DFT results

Formula  Space group  Case  Theory  Remark  Result
V_Ti in a-Ti35Al15N50  -  arithmetic mean over sites  RPBE on r2SCAN geometries  not checked against measurements; a learned potential made the glass; sites were chosen for an easy hop of the host's atom  ΔE‡ for a neighboring Ti atom hopping into the vacancy 0.57 eV
cleavage of the Si–H bond in Si(SiH3)2(OH)-H (Si cluster model) by aqueous HF2⁻  -  3 extra explicit H2O, [etchant] = 1 M, associative pathway  ωB97M-V/SMD//B3LYP-D4  this method missed its lab check  free energy of the pre-reaction complex with respect to the isolated reactants at 25 °C 16.9 kJ/mol; ΔG_TS1 relative to the sum of the isolated reactants (Si–F bond making, T = 25 °C) 50.7 kJ/mol; ΔG(INT) vs. separated reactants (adduct, 25 °C) 31.9 kJ/mol; free energy of the second transition state (Si–H bond breaking and hydrogen transfer) with respect to the isolated reactants at 25 °C 48.8 kJ/mol; ΔG(separated reactants → product complex) at 25 °C -60.0 kJ/mol
amorphous InGaZnO_x (In/Ga/Zn molar ratio 1/3/2)  -  O atom (neighbours Ga at 1.84 Å (which has 4 O), Zn at 1.90 Å (3 O), Zn at 2.13 Å (4 O), In at 2.37 Å (6 O); 3.01 Å from the defect) at an O vacancy (charge +2; the missing O was bonded to 1 In, 1 Ga and 1 Zn; nearest metals Zn at 2.4 Å, In at 2.9 Å, Ga at 3.2 Å, Ga at 3.3 Å and Ga at 3.4 Å)  HSE06 on r2SCAN geometries  such values missed their lab check; a learned potential made the glass  ¹⁷O C_Q -4.01 MHz; asymmetry ηQ of the quadrupole coupling tensor 0.67
surface-bound SiCl3I on IrSi (011) in the b < a < c axis setting, Si-terminated  -  -  optB88-vdW//rev-vdW-DF2  the same calculation in rev-vdW-DF2 missed its lab check  energy of adsorption (negative = exothermic) -0.70 eV; ΔE_form (ref. HCl(g), SiH4(g), HI(g), H2(g)) -3.80 eV
TiSi(210) surface reaction SiHCl* → SiCl* + H* (Si-terminated slab, cell edges b < c < a)  -  -  rev-vdW-DF2  -  dTS(Si-H), breaking bond 2.17 angstrom; magnitude of the imaginary frequency at the transition state in the rigid-slab approximation 413 cm⁻¹; net atomic Bader charges summed over the adsorbate in the transition state -0.75 e; ZPE difference between transition state and initial state -0.08 eV
CH2CCH/Ru(0001)  -  -  r2SCAN+rVV10//rev-vdW-DF2  the same calculation in rev-vdW-DF2 missed its lab check  E_f (vs. CH4(g), H2(g)) 2.48 eV
Cu_2 adsorbed on TMS-functionalized α-cristobalite SiO2(101) (2.4 O-TMS and 2.4 OH groups per nm²)  -  lowest-energy geometry found, no chemical reaction with the support  HSE06+D3(BJ)//r2SCAN+rVV10  the same calculation in r2SCAN+rVV10 missed its lab check; an atom lies within the surface; may include a change of the surface itself  energy gain per atom on clustering of isolated adatoms (positive if clustering is favourable) 1.12 eV; detachment energy of one atom to an isolated adatom 2.23 eV
2×1-reconstructed Si0.5Ge0.5(100) surface, one F per dimer atom  -  etch step (*Ge)2(*SiF)GeF + F(g) → (*Ge)2GeF2 + *SiF• (F• breaking the Ge-Si dimer bond, from the Ge side), surface area of 1.22 nm² per cell  HSE06-D3(BJ)//r2SCAN+rVV10  this method missed its lab check on barriers; a barrierless path may exist; its electronic state is in doubt; one random arrangement of the alloy; semilocal DFT tends to lower or remove radicals' barriers  energy barrier from the start of the reaction path 0.22 eV; transition-state energy vs. reactants at infinite separation -2.45 eV; Eb,rev 0.58 eV
amorphous InGaZnO_x (In/Ga/Zn molar ratio 2/1/1)  -  In atom (bonded to 5 O and 1 H; to 6 O without the defect; 2.07 Å from the defect) at interstitial H (charge -1; as H on metal; nearest metals Zn at 1.7 Å, Zn at 1.8 Å, In at 2.1 Å, In at 3.1 Å and In at 3.3 Å)  r²SCAN  such values missed their lab check, which had only other elements; a learned potential made the glass; usually not the lowest form at this charge  quadrupole coupling constant C_Q of ¹¹⁵In -169 MHz; asymmetry ηQ of the quadrupole coupling tensor 0.84
one added water molecule (whole or as two hydroxyls) in amorphous In-Ga oxide (In:Ga = 1:2)  -  at a site beside a void where it rests at charge 0 as two hydroxyls, with O bonded to Ga at 1.86 Å, Ga at 2.09 Å, and O bonded to Ga at 1.89 Å, Ga at 2.07 Å  DD-PBE0  a learned potential made the glass; not checked against measurements, and a related check on crystals missed; one site in one model; includes a lasting rearrangement of the glass  energy change on splitting the molecule into two hydroxyl groups -0.80 eV
clean Si-Co-Si trilayer-terminated CoSi2(111)  -  surface Si atom (bonded to 4 Co and 2 Si, and to Hf of the adsorbate; 1.5 Å below the adsorbate-free surface's top heavy atom) beside reacted HfCl4 (split into Cl3Hf (on Co and Si) and Cl (on Co and Si)), surface coverage 0.91 nm⁻²  r2SCAN on r2SCAN+rVV10 geometries  other products may be lower  ground-state Bader charge of Si 0.60 e; Q_Bader of Si (final state, incl. core-hole charge) -0.46 e
a-Al2O3 slab with 7.2 surface OH per nm²  -  reaction O-H* + IiPr → O* and (IiPr·H)* (IiPr = 1,3-diisopropylimidazol-2-ylidene), 2.22 nm² supercell, gas pressure 10 Pa  transition-state theory on optB88-vdW//r2SCAN+rVV10  r2SCAN+rVV10 missed its lab check on sticking probabilities; no saddle was found; one patch of a glass that a learned potential made; the path is probably at a poor site; the slab has a lower form  log10(r_fwd / s⁻¹) per site at 250 °C, reverse reaction neglected 4.3
SiCl4 adsorbed on bare TiN(111), ending in Ti  -  coverage 1.08 per nm², intact  r2SCAN+rVV10  this method missed its lab check; the slab's magnetism is unchecked; the slab's magnetism is probably much exaggerated; at best metastable, as a reacted form is lower in r2SCAN+rVV10  adsorption energy, defined as E(adsorbate/surface) − E(surface) − E(free adsorbate) -0.84 eV
HCl adsorbed on 4H-SiC(000-1), with one H on each top C atom  -  coverage 1.02 per nm², intact  RPA+rSE@PBEsol//r2SCAN+rVV10  not checked against measurements  adsorption energy, defined as E(adsorbate/surface) − E(surface) − E(free adsorbate) -0.16 eV
single rhodium adatom at an A-type step, with its square microfacet, on Cu(111)  -  -  transition-state theory on PBEsol with r2SCAN+rVV10's prefactor  the same calculation in r2SCAN+rVV10 missed its lab check on barriers; the adatom is metastable, as it's lower once it enters or rearranges the surface  hopping rate per path along the step edge, at its foot, at 25 °C 7500 s⁻¹; hopping rate per path along the step edge, at its foot, at 100 °C 410000 s⁻¹; hopping rate per path along the step edge, at its foot, at 250 °C 4e+07 s⁻¹; hopping rate per path along the step edge, at its foot, at 400 °C 5.1e+08 s⁻¹
an O vacancy in amorphous InGaZnO4 (cooled at 3 K/ps)  -  168-atom sample no. 7  r²SCAN  a learned potential made the glass; not checked against measurements; the highest saddle's energy is only estimated  macroscopic migration barrier, highest saddle on the easiest long-range path minus deepest-site energy, q = +2 1.26 eV
bare NiSi(010), in the setting Pnma, whose b is the shortest axis  -  surface Si atom (bonded to 4 Ni and Si, and to N of the adsorbate; level with the adsorbate-free surface's top heavy atom) beside intact adsorbed Co(CO)3(NO), coverage 0.89 per nm²  r2SCAN+rVV10  the thin slab distorts; the surface is metastable, as it has a lower form; partly dissociated, with a bond stretched by over 18%; a bond of the surface opens  shortest Si–Ni bond length 2.26 angstrom; length of the longest silicon–nickel bond 2.37 angstrom; bond distance R(Si–Si) 2.54 angstrom; bond length between surface Si and adsorbate N 1.83 angstrom
CH3C(O)2CHC(CH2)O* dissociation to CH3C(O)2CC(CH2)O* + H* at the (211) surface of rhodium  -  -  optB88-vdW//rev-vdW-DF2  the same calculation in rev-vdW-DF2 missed its lab check  forward barrier Ea,fwd, referenced to the adsorbed reactant 0.82 eV
amorphous InGaZnO_x (In/Ga/Zn molar ratio 1/1/2)  -  O atom (bonded to 2 Ga and 1 Zn at 1.84 to 1.97 Å) (the lower in coupling of 2 such), defect-free, melt-quenched sample 5  HSE06 on r2SCAN geometries  such values missed their lab check; a learned potential made the glass  ¹⁷O C_Q 4.24 MHz
tantalum disilicide  P6_222  titanium atom occupying a tantalum lattice site (TiTa)  r²SCAN  -  ΔV_rel, 243-site supercell -1.2 Å³; nearest defect atom–Si distance 2.57 angstrom; Bader charge of the Ti defect atom 1.27 e
P at the Σ11 (113)[1-10] symmetric tilt grain boundary in fcc Ir  -  substituting for Ir, 8.16 solute atoms per nm²  LAK + Landauer transport  the same calculation in r2SCAN missed its lab check on pure metals' clean boundaries; the solute changed the boundary's structure; may not be converged  impurity-induced excess boundary resistance (resistance × area) 0.39 fΩ m²; RA 0.689 fΩ m²; mean reflection coefficient for electrons 58.0 %; specific Landauer conductance (per unit area) 0.8428 ×10¹⁵ S/m²
amorphous In-Ga-Zn oxide (In:Ga:Zn = 1:3:6)  -  O atom (bonded to 1 Ga and 3 Zn; 2.98 Å from the defect) at an O vacancy (charge 0; the missing O was bonded to 4 Zn; nearest metals Zn at 1.6 Å, Zn at 1.7 Å, Zn at 1.8 Å, Zn at 1.9 Å and Zn at 2.7 Å)  HSE06 on r2SCAN geometries  such values missed their lab check; a learned potential made the glass  ¹⁷O C_Q 2.93 MHz
Rh_W in a-W36Si14N50  -  arithmetic mean over sites  RPBE on r2SCAN geometries  not checked against measurements; a learned potential made the glass; the glass settled further at some sites  substitution energy relative to bulk Rh and bulk W -0.14 eV
the reaction SiCl2* → SiCl* + Cl* on Co/Si-terminated CoSi(100) precovered with 10.2 O per nm²  -  1.17 nm² cell  RPBE//rev-vdW-DF2  the surface itself rearranges; the layer rearranges into a lower form than its reference; an adsorbed state may be short-lived; the layer has a lower arrangement that the search missed; the saddle has no imaginary mode on a rigid slab; may include a further rebuilding of the surface  reverse activation barrier from the separately adsorbed products 1.02 eV
aqueous conversion of [ZrCl(OH)2(H2O)3]⁺ (distorted octahedral, singlet) to [ZrCl(OH)2(H2O)4]⁺ (capped octahedral, singlet)  -  liquid water as the balancing species  PBE0-D3(BJ)/SMD//B3LYP-D4 with no outer waters  not checked against measurements  standard-state Gibbs free energy change (25 °C) 26.5 kJ/mol
gaseous RuH2(CO)2  -  name: dicarbonyldihydridoruthenium  r2SCAN-D4//ωB97X-D3(BJ)  not checked against measurements  vertical IE 8.80 eV; adiabatic ionisation energy to the rearranged cation 8.41 eV; EA_v 1.00 eV; adiabatic electron affinity (EA_a) 1.60 eV; VDE (anion) 3.64 eV
t-ZrO2 (100) slab in vacuum (P42/nmc, 8 cation layers)  -  Miller indices based on a 3.6 × 3.6 × 5.2 Å unit cell, replacement of 3 O with 2 N, 1 such per 37 Å² cell on each surface  PBEsol on r2SCAN+rVV10 geometries  not checked against measurements; it may have no barrier to the lower form; only metastable  surface energy per unit area (mean of both faces, relative to the crystal and free NH3 and H2O at 0 K) 3.12 J/m2; E_form referenced to monoclinic P21/c bulk and free molecular NH3 and H2O at 0 K 990.4 meV per cation; unsigned vacuum potential jump ΔV_vac between opposite faces 0.00 eV
(110)-oriented silicon with hydrogen surface termination outside the reaction site  -  band of the antisymmetric stretch of H bonded to two Si (one mode per cell) at the reacting site after the step Si2H5* → SiH* + SiH4(g) (at two bonded surface atoms (Si-Si2H5 and Si-H)), in-plane cell area of 1.3 nm²  rev-vdW-DF2  the product may have lower forms  wave number (harmonic) 1288 cm⁻¹
HCOOH on Br/Mo(110) at an Br precoverage of 5.3 atoms/nm²  -  in-plane cell area 1.12 nm²  optB88-vdW//rev-vdW-DF2  the same calculation in rev-vdW-DF2 missed its lab check on clean surfaces; the layer rearranges into a higher form than its reference, and a lower one may exist  energy of adsorption (negative = exothermic) -1.04 eV; weakening of adsorption relative to the clean surface (positive if weaker) 0.68 eV
reactant complex of the gas-phase reaction HfCpCl3 + Si(OH)(OSiH3)3 → Hf(OSi(OSiH3)3)Cl3 + CpH  -  singlet; second reactant: a molecular model of a lone silanol; surface modeled: silica  r2SCAN-D4//ωB97X-D3(BJ)  not checked against measurements  ΔH_298 with respect to the isolated reactants -53.8 kJ/mol
β-Ga2O3:I (C2/m) with [I] = 1.6×10²¹ cm⁻³ (2.78% of the O sites)  -  periodic array of neutral dopants, site beside 3 Ga (1 of them tetrahedral), at the undoped r2SCAN lattice, no spin-orbit coupling  r²SCAN  not checked against measurements; forms that distort the whole host were lower; the valence band edge is ill-defined  calculated mean energy of the lowest impurity band in the gap (above the valence band edge) 0.38 eV; calculated bottom of the lowest impurity band in the gap (above the valence band edge) 0.13 eV; calculated top of the lowest impurity band in the gap (above the valence band edge) 0.63 eV; filling of the lowest impurity band in the gap 100 %; share on I of the lowest impurity band in the gap 34 %; share on I's neighbors of the lowest impurity band in the gap 5 %
a-Si3N4 surface bearing 4.3 NH2 groups and 4.3 NH groups per nm²  -  reaction N-H* + Ru(EtCp)(NC4H4) → N-Ru(EtCp)* + pyrrole (Ru(EtCp)(NC4H4) = (ethylcyclopentadienyl)(pyrrolyl)ruthenium) at a full inhibitor layer of acetic acid (bound by AcOH + NH2* → C2H3O2* + NH3; 4.3 per nm²), A = 1.16 nm² per cell  r2SCAN+rVV10  not checked against measurements; its edge-sharing tetrahedra may be unusually reactive; one patch of a glass that a learned potential made; the slab has a lower form  ETS − E(separated reactants) 1.34 eV; activation energy from the adsorbed state 2.20 eV; increase in TS energy caused by the inhibitor, relative to the uninhibited surface, each at its best site 1.07 eV; energy change of reaction from isolated reactants to adsorbed products 0.72 eV; reaction energy between isolated reactants and isolated products 1.87 eV